DFT results

HSE06 on r2SCAN geometries predicts that an O atom (bonded to 2 In and 2 Zn; to 2 In and 3 Zn without the defect; 3.20 Å from the defect) at an O vacancy holding one H (charge +1; as H on metal; the missing O was bonded to 2 In and 2 Zn; nearest metals Zn at 1.9 Å, In at 2.0 Å, Zn at 2.3 Å, In at 2.4 Å and Zn at 3.3 Å) in non-crystalline In-Zn oxide of metal composition In:Zn = 1:2 (remark: such values missed their lab check; a learned potential made the glass) has a quadrupole coupling C_Q of ¹⁷O of 3.00 MHz.

HSE06 on r2SCAN geometries gives an O atom (bonded to 3 Ga; 2.73 Å from the defect) at an O vacancy (charge +2; the missing O was bonded to 3 Ga; nearest metals Ga at 1.8 Å, Ga at 2.3 Å, Ga at 2.4 Å, Ga at 2.5 Å and In at 3.5 Å) in non-crystalline In-Ga oxide of metal composition In:Ga = 1:5 (remark: such values missed their lab check; a learned potential made the glass) a quadrupole coupling C_Q of ¹⁷O of 6.36 MHz.